ZnCdTl2F6 in Fm-3m was studied in evGW0@r2SCAN, where its calculated band gap E_g equals 6.90 eV.

La3ScSe4O4 in C2 was studied in LDA (remark: doubtful: it includes the strain energy of another functional's geometry), where its mixing enthalpy with respect to Cmce ScSeO and Cmce LaSeO equals 24.23 meV atom⁻¹.